Computed values

Formula; System; Method; Remark; Result
CH3CCH adsorbed on Al-terminated D023-ZrAl3(110); -; RPBE//rev-vdW-DF2; the same calculation in rev-vdW-DF2 missed its lab check; "E_ad (negative = bound) -1.50 eV; E_form using CH4 gas and H2 gas as references 3.47 eV"
α-cristobalite SiO2(101) with 4.9 single silanols per nm²; band of the symmetric C-H stretch of CH3 bonded to O (2 modes per cell) at the reacting site after the step O-Hf(OMe)3* + H2S → O-Hf(OMe)2(SH)* + MeOH (earlier: Hf(OMe)4 monomer binds at O-H and loses OMe as MeOH), 1.6 nm² cell; rev-vdW-DF2; the product may have lower forms; mean length of the bonds involved in the stretch 1.104 Å